Q: What does r2SCAN give for MoSiP (C2/m, no. 12)?
A: The V/N is 15.1 Å³ per atom.

Q: What does r2SCAN, from the optical spectrum give for MgHg₂Cd₃Zn₂ (Amm2, no. 38)?
A: The intraband plasma energy ħω_p is 7.39 eV.

Q: What does r2SCAN give for Hg₂GeO₄ (Fddd, no. 70)?
A: The net magnetization is 0.00 μ_B/atom.

Q: What does HSE06 give for InGeTe3 (R-3)?
A: The theoretical VBM–CBM gap is 1.00 eV.

Q: What does r2SCAN give for filled skutterudite BaOs₄As₁₂?
A: The ΔH_f is -0.37 eV/atom.

Task: estimate the r2SCAN result for SnTaO₃F (Cc, no. 9).
Answer: V/N 14.4 Å³ per atom

Task: estimate the HSE06 result for GaGe₂P (R3m, no. 160).
Answer: net magnetization 0.00 μ_B/atom

Q: What does r2SCAN+rVV10 give for InTa₂S₄ (R3̄m, no. 166)?
A: The V/N is 20.1 Å³ per atom.

Q: What does r2SCAN give for RaGe₃ (P6₃/mmc, no. 194)?
A: The V/N is 27.7 Å³ per atom.

Task: estimate the HSE06 result for Cd6Ti6TeO20 (P1).
Answer: theoretical minimum direct band gap 4.03 eV and theoretical band-gap energy (incl. SOC) 3.99 eV

Q: What does r2SCAN give for CdIn₂ (I4/mmm, no. 139)?
A: The V/N is 24.8 Å³ per atom.

Task: estimate the r2SCAN result for CaSbS₂I (C2/m, no. 12).
Answer: average electron effective mass 0.48 mₑ

Q: What does linear response in PBEsol give for NaAu₄Hg (F4̄3m, no. 216)?
A: The electron-phonon coupling constant λ is 0.43.

Task: estimate the r2SCAN result for TiAu₄ (I4/m, no. 87).
Answer: electron velocity at the Fermi level 3.34 10⁵ m/s

Task: estimate the r2SCAN+rVV10 result for CuGaGeTe₄ (I4̄, no. 82).
Answer: density ρ 5.80 g cm⁻³, E_hull (compound itself excluded from the hull) -7 meV per atom and cohesive energy of the solid 3.24 eV/atom

Task: estimate the r2SCAN result for Li₂IrH₂ (I4/mmm, no. 139).
Answer: V/N 9.0 Å³ per atom